DFT results

CuGa₂Te₄ in I-42m, no. 121, (1 0 1) slab, 10.3 Å thick / DFT-r2SCAN / WF 5.3 eV
IrRhZn₄Si₂ in P-6m2, no. 187, (11-20) slab, 6.0 Å thick / DFT-HSE06 (remark: doubtful: the cell's symmetry or starting geometry may have kept it from a lower structure) / WF 4.8 eV
chromium diphosphide, slab model of the (100) surface, ~7 Å thick, outermost Cr replaced by W / DFT-PBEsol / WF 4.6 eV
NbWMo4 in Cmm2, (010) surface, 8.9 Å film / DFT-HSE06 / WF 4.7 eV
In2GaTe3 in I4/mmm, (110) surface, 12.1 Å film / TM / WF 4.4 eV
Rh₂CuAl₈ in C2/m, no. 12, (0 1 0) slab, 20.4 Å thick / DFT-HSE06 / WF 4.4 eV
Ba₂Ag₃In₆ in P-62m, no. 189, (10-10) slab, 22.3 Å thick / WC / WF 2.7 eV
Sc₅MoN₆ in C2/m, no. 12, (0 1 0) slab, 9.3 Å thick / DFT-HSE06 / WF 2.3 eV
WMo₂S₆, point defect Sc_{W} in a sheet, sublattice concentration 1/4 / GAM / WF 5.8 eV
CaMg₅Sn₆, slab model of the (010) surface, ~14 Å thick ({110} of the parent tetragonal lattice), outermost Mg replaced by Ag / TM (remark: doubtful) / WF 4.3 eV
Ti3Se in Cmcm, (010) surface, 4.7 Å film / DFT-PBEsol / WF 3.9 eV
WRh in P4/mmm, no. 123, (1 1 0) slab, 5.8 Å thick / r2SCAN+rVV10 / WF 4.7 eV
BaZn₂InSn, slab model of the (100) surface, ~9 Å thick, indexed on the ordered crystal's axes / SOGGA / WF 3.5 eV
MgTi₂Nb in P4/mmm, no. 123, (1 1 0) slab, 11.7 Å thick / DFT-r2SCAN / WF 4.3 eV
YRhPdZn in F-43m, (110) surface, 11.4 Å film / HLE17 / WF 3.8 eV
In₃GaN₄ in R-3m, no. 166, (11-20) slab, 8.0 Å thick / DFT-PBEsol / WF 4.5 eV
LaAu₃Ge in Cm, no. 8, (0 1 0) slab, 6.5 Å thick / DFT-HSE06 / WF 3.7 eV
Pd₄NiIn₅ in P4/mmm, no. 123, (1 1 0) slab, 4.5 Å thick / DFT-r2SCAN / WF 4.5 eV
BaZn in P6₃/mmc, no. 194, (10-10) slab, 12.0 Å thick / DFT-PBEsol / WF 2.6 eV
VTe₅, point defect Br_{Te} (6-fold site) in a sheet, sublattice concentration 1/30 / BEEF-vdW (remark: doubtful) / WF 4.5 eV
RuPdAs in F-43m, no. 216, (1 1 0) slab, 8.1 Å thick / DFT-PBEsol / WF 4.7 eV
ScNi₅Al₄ in P4/mmm, no. 123, (1 1 0) slab, 8.2 Å thick / DFT-HSE06 / WF 4.4 eV
V₃Cu in Cmmm, no. 65, (0 1 0) slab, 7.8 Å thick / DFT-PBEsol / WF 4.6 eV
MoVSe2Te2 in Pm, sheet, 1 layer / DFT (LDA) (remark: doubtful) / WF 5.6 eV